C11b WSi2 with Ru substituted on W sites at the (103)[010] symmetric tilt grain boundary (most stable site, one solute atom per 1.00 nm²) was studied in r2SCAN meta-GGA, where its closest Ru-Si separation at the solute atom equals 2.52 Å, its closest Ru-W separation at the solute atom equals 3.08 Å, its Bader charge on the Ru solute atom equals -0.67 e and its V_Vor(Ru solute) equals 13.5 Å^3.